First-principles data

* alpha-hafnium metal, (10-10) surface plane, 13.7 Å film: DFT (PBE) vacuum work function 3.99 eV [measured: Hf (P63/mmc): work function = 3.53 eV (thermionic)]
* HfPtGe2 (Pmn21), (100) surface, 7.7 Å film: DFT (r2SCAN) vacuum work function 4.44 eV
* Cu3Zn (R-3m, #166), (11-20) surface plane, 7.6 Å film: DFT (LDA) vacuum work function 4.58 eV
* CoNiSi2 (Pmm2, #25), (110) surface plane, 6.6 Å film: DFT (LDA) (remark: doubtful) vacuum work function 5.09 eV